ZrO2 + 6.25 at.% La + 6.25 at.% Ta (cation basis), orthorhombic Pbca, antipolar, epitaxially strained to the (001) plane of the polar phase at 0% biaxial strain, in its own lowest-energy orientation, single Zr28La2Ta2O64 SQS by r²SCAN+rVV10 (remark: not checked against measurements) => theoretical band gap (counting any defect levels) 4.0 eV
wurtzite aluminium nitride, pair made of a zinc dopant on an aluminum site and a gallium dopant on an aluminum site, charge 0, spin 1/2, about Cs symmetry, nucleus: Ga with 4 N at 1.94 to 1.95 Å, part of the defect, 4.9 Å from the atom with the most spin by DD-PBE0 on HSE06 geometries => quadrupole coupling eQVzz/h of ⁶⁹Ga 4.00 MHz, net spin on the atom (in its Voronoi cell) 0.003 electrons
baddeleyite-type hafnium dioxide, pair made of a strontium dopant on a hafnium site and a fluorine dopant on an oxygen site, charge 0, spin 1/2, on the O site with 3 Hf at a mean 2.08 Å, about C1 symmetry, nucleus: O with 2 Hf at 2.03 to 2.10 Å, 1 O at 2.09 Å and 1 Sr at 2.37 Å, with the most spin by DD-PBE0 on HSE06 geometries (remark: this charge is never the stable one) => isotropic ¹⁷O hyperfine coupling a -51.6 MHz, axial ¹⁷O hyperfine coupling b (A∥ = a + 2b) -90.2 MHz, quadrupole coupling eQVzz/h of ¹⁷O -9.06 MHz, net spin on the atom (in its Voronoi cell) 0.554 electrons
monoclinic ZrO2 [P21/c], Ta on Zr's site next to a vacancy of O, charge +1, on the O site with 4 Zr at 2.15 to 2.27 Å by DFT (r2SCAN) (remark: the vacancy's electrons may be shared out unevenly) => Bader charge of O (one atom 1.9 Å from the defect's centre, the lower in value of 2 sorts there) -1.34 e, Bader charge of O (one atom 1.9 Å from the defect's centre, the higher in value of 2 sorts there) -1.27 e, Bader charge of O (one atom 2.0 Å from the defect's centre) -1.34 e, Bader charge of Zr (one atom 2.6 Å from the defect's centre) 2.28 e, Bader charge of Zr (one atom 2.7 Å from the defect's centre, the lower in value of 2 sorts there) 2.46 e, Bader charge of Zr (one atom 2.7 Å from the defect's centre, the higher in value of 2 sorts there) 2.54 e
amorphous In-Zn mixed oxide with a molar In-to-Zn ratio of 2:1, In atom (bonded to 6 O; 4.00 Å from the defect) at an O vacancy (charge +2; the missing O was bonded to 3 In and 1 Zn; nearest metals Zn at 2.0 Å, In at 2.4 Å, In at 2.5 Å, In at 2.6 Å and In at 3.3 Å) by DFT (r2SCAN) (remark: such values missed their lab check, which had only other elements; a learned potential made the glass; the sign means little, as η is near 1) => quadrupole coupling C_Q of ¹¹⁵In -254 MHz, field-gradient asymmetry η 0.90
the gas-phase ligand exchange CuI + Al(N(CH3)2)3 → Cu(N(CH3)2) + Al(N(CH3)2)2I by ωB97X-D3(BJ) => reaction entropy at 298 K and 1 bar 33.4 J/(mol K), zero-point contribution to the reaction enthalpy -2.9 kJ/mol
a (111) superlattice of perovskite CaTiO3 and CaZrO3, 1 and 1 cation planes in turn, stress-free, space group P21/c, pseudocubic axes a ≤ b ≤ c by PBEsol on r²SCAN+rVV10 geometries (remark: this method missed its lab check) => optical permittivity along a 5.34, optical permittivity along b 5.40, optical permittivity along c 5.40
zinc-blende-type Al0.67Sc0.33N alloyed with Ca and Si at cation fractions of 8.33% and 8.33%, respectively, fully relaxed, single Al24Sc16Si4Ca4N48 SQS by DFT (LDA) (remark: not checked against measurements) => energy relative to the wurtzite phase 88.7 meV per formula unit
hydroxylated α-cristobalite SiO2(101) (single silanols, 4.9 OH/nm²), band of the Si-O stretch of OH bonded to Si (mixed with the motion of the slab's own bonds; the higher in wavenumber of 2 such; 2 modes per cell) at the reacting site after the step Ru(chd)(CO)3 → Ru(chd)(CO)2* + CO (chd = 1,3-cyclohexadiene), 1.6 nm² supercell by r²SCAN+rVV10 (remark: such values missed their lab check in r2SCAN+rVV10; the product may have lower forms) => harmonic wavenumber (intensity-weighted mean) 968 cm-1, harmonic wavenumber with D in place of H 950 cm-1
vacancy of Pt beside an adatom of H in free-standing monolayer 1T-PtSe2 by hybrid DFT (HSE06) => most stable charge with Fermi level in mid gap 0.00 e, highest stable charge 1 e, lowest stable charge -1 e
RuCp2 adsorbed on Ru(10-15) precovered with 8.9 CO per nm², 1.69 nm² surface supercell by rev-vdW-DF2 (remark: an adsorbate's ring lies on the surface, and has nearly left its metal) => net Bader charge on the adsorbate 0.05 e, work function change on adsorption -1.02 eV, highest harmonic wavenumber of the adsorbate 3164 cm-1
amorphous In-Ga-Zn-O (In:Ga:Zn = 2:1:3), In atom (with a share of the trapped electrons; neighbours O at 2.12, 2.14, 2.14 and 2.25 Å; nearest metal In at 3.18 Å; 2.01 Å from the defect) at an O vacancy (charge 0; the missing O was bonded to 3 In; nearest metals In at 1.9 Å, In at 2.0 Å, In at 2.6 Å, Ga at 2.7 Å and Ga at 3.2 Å) by r²SCAN ΔSCF (remark: not checked against measurements; a learned potential made the glass) => core-level In 3d binding-energy shift (relative to its element's mean in the defect-free film) -0.60 eV
a single W adatom on W(110) with Mo in a quarter of its top layer by DFT-PBEsol (remark: not checked against measurements; the added element's arrangement is assumed) => hopping diffusion barrier in the easiest direction 0.943 eV
CpMo(CO)2(allyl)(g) + Al(CH3)2Cl(g) → CpMoCl(CO)2(g) + Al(CH2CHCH2)(CH3)2(g) by PBE0-D3(BJ)//ωB97X-D3(BJ) (remark: not checked against measurements) => reaction enthalpy at 298 K 178.8 kJ/mol
diamond (carbon), pair made of interstitial hydrogen and a lattice vacancy, spin state with total moment 1 μB for defect charge 0 and 2 μB for defect charge -1 by DD-r²SCAN (remark: may be a broken-symmetry spin state; such values missed their lab check) => relaxation energy (charge 0, from the geometry of charge -1) 0.12 eV, Huang Rhys factor (charge 0, from the geometry of charge -1) 1.4, effective phonon energy (charge 0, along the 0/-1 configuration coordinate) 86 meV, relaxation energy (charge -1, from the geometry of charge 0) 0.12 eV, Huang Rhys factor (charge -1, from the geometry of charge 0) 1.4, effective phonon energy (charge -1, along the 0/-1 configuration coordinate) 84 meV
aqueous-phase peracetic acid oxidation of the Si-Ge bond in a Si(GeH3)(OH)F-GeH3 cluster representing SiGe, stepwise oxidative pathway, 1 M etchant, 3 added explicit waters by r²SCAN-D4/SMD//B3LYP-D4 (remark: this method missed its lab check) => Gibbs energy of the reactant complex relative to the separated reactants (25 °C) 16.6 kJ/mol, Gibbs energy of the first transition state relative to the separated reactants (Si-O forms and H transfer, 25 °C) 35.2 kJ/mol, Gibbs energy of the intermediate relative to the separated reactants (adduct, 25 °C) 27.5 kJ/mol, Gibbs energy of the second transition state relative to the separated reactants (Ge-O forms, Si-Ge breaks and O-O breaks, 25 °C) 19.1 kJ/mol, Gibbs energy of the product complex relative to the separated reactants (25 °C) -449.1 kJ/mol